Simulation summary

At the r2SCAN + T-matrix and Boltzmann transport level, titanium substituting for carbon in 4H-SiC (4H, Ti on the C(h) site, off-center (interstitial–vacancy-like), q = +1, 1 unpaired electron, 1×10²⁰ cm⁻³, no free-carrier scattering, direction-averaged) (remark: this method missed its lab check on dopants that give free carriers; the defect's scattering is probably a little low; leaves out scattering by the defect's spin or reorientation) shows a decrease in the lattice contribution to the thermal conductivity at 300 K of 63 % and an increase in thermal resistivity at 300 K of 3.9 m K/kW.
According to binary-encounter-Bethe (BEB) theory on G0W0 levels//ωB97X-D3(BJ), gaseous InH(OH)2 (name: hydridodihydroxoindium) (remark: not checked against measurements) has an E(σ_max) for electron-impact ionization of 91 eV.
At the rev-vdW-DF2 level, subsurface interstitial F under the stepped Ir(211) surface (the most weakly bound atom of an adsorbed layer of 9.6 F atoms/nm² (7 per cell), with the others left on the surface, most stable site up to 2.15 Å deep) (remark: metastable, as a structure with a displaced host atom lies over 1 eV lower) shows a F z-coordinate relative to the top atoms of the clean slab (positive towards vacuum) of -1.95 Å, a distance from the fluorine atom to its nearest iridium neighbor of 2.06 Å, a distance d_F–F to the nearest neighbouring F of the overlayer of 3.86 Å and a net Bader charge of F of -0.62 e.
At the HSE06 hybrid DFT level, interstitial O near the a-La2O3/a-SiO2 interface (2.0 Å into the amorphous SiO2 from interface 1, bonded to 1 La + 1 O + 1 Si at charge 0, bonded to 2 Si at charge -2) (remark: one site in one model; a metastable level; the defect moves or rebonds away from this site; not converged with the cell's size; its depth differs with its charge; this method missed its lab check; includes rebonding) shows a configuration-coordinate difference ΔQ between the 0 and -1 charge states of 16.9 amu^½ Å.
At the GGA-PBEsol level, Si migration along the fcc Cu Σ11 (113)[1-10] symmetric tilt GB (remark: the same calculation in r2SCAN missed its lab check) shows a relative energy of substitutional Si, referenced to the most stable Si state there of 0.00 eV, a ΔE(Si_Cu–V_Cu) vs. the lowest-energy Si configuration there of 0.98 eV and a ΔE_int for Si (interstitial or interstitialcy, relative to the most stable Si state there) of 1.50 eV.
According to ωB97M-V/SMD//B3LYP-D4, Si-Si bond oxidation by CH3CO3H with HF in aqueous solution, SiHF2-SiH3 cluster model of silicon (stepwise oxidation mechanism, with 3 additional explicit waters, etchant as a preformed complex at 1 M) (remark: this method missed its lab check) has an electronic energy of the pre-reaction complex with respect to the separated reactants of -29.7 kJ mol⁻¹, a relative electronic energy of TS1 (Si–O formation and 3 H transfers, separated reactants taken as zero) of -12.5 kJ mol⁻¹, a relative electronic energy of the adduct intermediate (separated reactants set to zero) of -23.2 kJ mol⁻¹, a TS2 electronic energy relative to the reactant asymptote, concerted Si-O formation, Si-Si and O-O cleavage with H transfer of 0.9 kJ mol⁻¹ and an electronic energy of the exit-channel complex relative to the separated-reactant asymptote of -619.7 kJ mol⁻¹.
At the HSE06 hybrid DFT level, carbon substituting for oxygen together with added hydrogen near the amorphous SiO2/amorphous InGaZnO4 interface (at a depth of 4.0 Å in amorphous InGaZnO4 from interface 1) (remark: one site in one model; the passivant doesn't stay bonded at the defect; its depth differs with its charge) shows a net spin magnetic moment in charge state +6 of 1 Bohr magnetons and a largest atomic Hirshfeld spin population, on C, charge state +6 of 0.28 Bohr magnetons.
According to DD-PBE0 on HSE06 geometries, interstitial Ir in β-Si3N4 (space group P63/m) (charge -2, spin 1/2, about C3h symmetry) (remark: this charge is never the stable one) has a total spin population on the Ir atoms of 0.36 electrons, a total spin population on the N atoms of 0.48 electrons and a total spin population on the Si atoms of 0.16 electrons.
According to HSE06-D3(BJ)//r2SCAN+rVV10, the etch step (*O)SiF3 + HF(g) + NH3(g) → *OH + NH3(g) + SiF4(g) (HF breaking the last Si-O back bond, with NH3 as the proton's relay; once the site has reacted with 2 HF) on a-SiO2 with a surface fluorine concentration of 4.1 at./nm² (initial d(Si-F) = 1.56, 1.57, 1.57 Å and d(Si-O) = 1.60 Å at the reacting Si, 1.60 Å bond broken, cell area 1.45 nm²) (remark: r2SCAN+rVV10 missed its lab check on barriers; a barrierless path may exist; a higher saddle may lie on the way; one patch of a glass that a learned potential made; one site of one small amorphous model; the saddle covers only a later part of the step; the surface is metastable, as it has a lower form) has a relative TS energy (separated reactants = 0) of -0.63 eV.
At the PBEsol + non-self-consistent spin-orbit coupling on rescaled r2SCAN geometries level, an isolated [0001] nanowire with a diameter of 0.63 nm, made of IrAl3 (space group P63/mmc) (16-atom Al12Ir4 repeat unit) (remark: partly reconstructed from the ideal cut) shows a Fermi-level DOS per atom of 0.462 states/(eV atom).
According to LAK on r2SCAN geometries, Si3Ge (P-4m2) with V on 6.25% of the Ge sites (7.5×10²⁰ cm⁻³) (ordered alloy, periodic array of neutral dopants, at the undoped r2SCAN lattice, no spin-orbit coupling) (remark: not checked against measurements) has a total magnetization per dopant atom of 1 Bohr magnetons, a V magnetic moment of 1.19 Bohr magnetons and a spin moment on the atoms adjacent to V of -0.13 Bohr magnetons.
At the r2SCAN meta-GGA level, a Zn atom (bonded to 4 O at 1.94 to 2.05 Å) (the lower in coupling of 2 such) in amorphous In-Zn oxide (In:Zn = 1:2) (defect-free, quenched sample 5) (remark: such values missed their lab check; a learned potential made the glass) shows a ⁶⁷Zn C_Q of -20.0 MHz and an asymmetry parameter of the nuclear quadrupole interaction of 0.74.
According to DD-PBE0 on HSE06 geometries, germanium substituting for aluminum next to an aluminum-site vacancy in AlN (charge +1, spin 3/2, about Cs symmetry, nucleus: N with 3 Al at 1.88 to 1.89 Å, with the most spin, mean of 2 alike) has an isotropic hyperfine parameter A_iso of ¹⁴N of 9.33 MHz, a nitrogen-14 anisotropic hyperfine parameter (A∥ − a)/2 of 12.4 MHz, a ¹⁴N quadrupole coupling constant e²qQ/h of 5.52 MHz and a Voronoi atomic spin population ρ of 0.826 electrons.
According to HSE06 on r2SCAN geometries, a Zn atom (neighbours O at 1.87, 1.89 and 1.90 Å; nearest metal Zn at 2.78 Å; 2.33 Å from the defect) at an O vacancy (charge +2; the missing O was bonded to 1 In, 1 Ga and 2 Zn; nearest metals Ga at 1.9 Å, Zn at 2.3 Å, Zn at 2.3 Å, In at 2.8 Å and Zn at 3.4 Å) in amorphous oxide with a metal composition of In:Ga:Zn = 1:3:2 (remark: such values missed their lab check; a learned potential made the glass) has a ⁶⁷Zn C_Q of 53.6 MHz and an asymmetry parameter of the nuclear quadrupole interaction of 0.30.
According to HSE06 hybrid DFT, an O vacancy with added F near the interface of orthorhombic Hf0.5Zr0.5O2(100) on amorphous SiO2 (1.8 Å into the orthorhombic Hf0.5Zr0.5O2 from interface 1) (remark: one site in one model) has a net spin magnetic moment in charge state 0 of 1 Bohr magnetons, a d_min of the F atom (bond to Hf, q = 0) of 2.101 Å, an IAO atomic charge of F for the defect in charge state 0 of -0.50 e and a largest atomic Hirshfeld spin population, on Zr, charge state 0 of 0.62 Bohr magnetons.
According to r2SCAN meta-GGA, a regular Si-O bond near the interface of SiO2 on Si(001) (0.7 Å into the amorphous SiO2 from interface 1, total charge 0, reaction: Si-O + NH3 → Si-NH2 + H-O) (remark: one path at one site in one model; the bonds that change differ from those named; more than one step, with one saddle converged; not checked against measurements) has an ETS − E(site⁰) − E(NH3, gas) of 1.94 eV.